hybrid DFT (HSE06) predicts that the Ti_{Hf}-V_{O} associate in HfSiO4 [I41/amd, no. 141] (charge -1, spin 1/2, about Cs symmetry, nucleus: Hf with 7 O at 2.09 to 2.27 Å, 3.63 Å from the atom with the most spin) (remark: hardly checked against measurements for such a metal; the isotropic part lacks core polarization) has a principal component of A(¹⁷⁷Hf) with the smallest absolute value of -1.54 MHz, a ¹⁷⁷Hf principal hyperfine coupling constant (middle by magnitude) of -1.60 MHz and a ¹⁷⁷Hf A-tensor eigenvalue of largest magnitude of -1.82 MHz. hybrid DFT (HSE06) gives the Nb_{Hf}-S_{O} associate in monoclinic HfO2 (charge 0, spin 1/2, on the O site with 3 Hf at a mean 2.08 Å, about C1 symmetry, nucleus: Hf with 6 O at 2.04 to 2.34 Å and 1 S at 2.38 Å, 4.41 Å from the atom with the most spin) (remark: hardly checked against measurements for such a metal; the isotropic part lacks core polarization) a principal component of A(¹⁷⁷Hf) with the smallest absolute value of 18.7 MHz, a ¹⁷⁷Hf principal hyperfine coupling constant (middle by magnitude) of 19.0 MHz and a ¹⁷⁷Hf A-tensor eigenvalue of largest magnitude of 22.6 MHz.